w-BN, -3% (0001) biaxial strain; DFT-PBE; E(ε) − E(0): 38.51 meV per atom; average in-plane normal stress (+ tensile, − compressive): -36.19 GPa
LiInO2 (space group I41/amd), +2% uniaxial strain along [001]; PET-OMAD-S (machine-learned potential); E(ε) − E(0): 0.980 meV per atom; tension-positive uniaxial stress: 1.312 GPa